Compound & Space group & System & Functional & Remark & Result \\
\hline
HfTi2SiO8 & Cmm2 & (100) surface, 9.6 Å film & HISS+SOC & - & computed bandgap 3.53 eV \\
NbSiC2 & Pmn21 & neutral C vacancy (next to 3 Nb and 1 Si), 32-atom cell & OFR2 & - & density of states within about 0.4 eV of the Fermi energy 0.428 states/eV per atom \\
ordered Mg₀.₅Hg₀.₅O & #166 & Ag substituting for Hg, 1 out of 13 & hybrid DFT (HSE06) & - & computed largest eigenvalue gap in the neighborhood of the Fermi level 2.672 eV; total magnetic moment per cell 1 Bohr magnetons; maximum spin magnetic moment on a single atom 0.303 Bohr magnetons \\
CuScBaS₃ & #63 & As substituting for S (6-fold site), 1 out of 18 & DFT (r2SCAN) & - & energy of substitution 2.76 eV \\
UReB4 & Cmmm & (010) surface, 9.3 Å film & N12 & doubtful: it includes the strain energy of another functional's geometry & surface energy 3.18 J m-2 \\
AgIn3Sb2Te2 & P-4m2 & - & DFT (LDA) & - & computed ε(lowest unoccupied) − ε(highest occupied) 0.000 eV \\
SnAl₂Zr₅ & #69 & - & r²SCAN+SOC & - & density of states within about 0.4 eV of the Fermi energy 1.105 states/eV per atom \\
HgZn3STe3 & P3m1 & - & Stillinger-Weber (force field) & without LO-TO splitting & highest optical phonon frequency at Γ 398 1/cm \\